First-principles data

ZrNi3Zn9 (C2/m) by r²SCAN → average QTAIM charge of Zr 1.56 e, average QTAIM charge of Ni -0.44 e, average QTAIM charge of Zn -0.03 e